We ran DFT-HSE06 on the interfacial Li diffusion step along O-Si⁴⁺-O in thick Si(001)/SiO2 (model D, site 21, θ(Si-O-Si) = 135° and 130°, q = +1) and found that its formation energy referenced to the atom in crystalline Si and the host in the same charge state is -2.84 eV, its ΔE of the hop is 0.0798 eV and its activation barrier E_a for the diffusion jump is 0.601 eV. We ran DFT-HSE06 on H hopping along O-Si⁴⁺-O at a thick Si(001)/SiO2 interface, model D (around 16: Si-O-Si 131° and 139°) with charge +1 and found that its formation energy referenced to the atom in crystalline Si and the host in the same charge state is -1.63 eV, its ΔE of the hop is 0.442 eV and its activation barrier E_a for the diffusion jump is 1.09 eV. We ran r²SCAN (VASP, relaxed) on the B hop via Si2+–O–Si4+ (Si(001)/SiO2 interface, model B, crossing 21, θ(Si–O–Si) = 150°, q = +1) and found that its formation energy referenced to the atom in crystalline Si and the host in the same charge state is 2.08 eV and its ΔE of the hop is 0.124 eV. We ran HSE06 (VASP, on a learned potential's structure) on O hop at Si(001)/SiO2 (interface model B, path O–Si⁴⁺–O around site 16, θ(Si–O–Si) = 143° and 152°, strain ε = +2.0%, charge q = +1) and found that its formation energy referenced to the atom in crystalline Si and the host in the same charge state is 4.27 eV and its ΔE of the hop is 0.213 eV. We ran PET-MAD (a learned potential) on the O–Si(IV)–O diffusion step for antimony at the model E interface between Si(110) and SiO2 (around site 25, Si–O–Si angles of 157° and 138°) in a cell with +1.5% strain and charge +1 and found that its formation energy referenced to the atom in crystalline Si and the host in the same charge state is 3.33 eV and its ΔE of the hop is -0.108 eV. We ran DFT-HSE06 on F hop at Si(110)/SiO2 (interface model D, q = -1, path Ge→O→Si³⁺, Ge in place of Si³⁺, across site 13, θ(Si-O-Si) = 137°) and found that its formation energy referenced to the atom in crystalline Si and the host in the same charge state is -1.93 eV and its activation barrier E_a for the diffusion jump is 1.80 eV.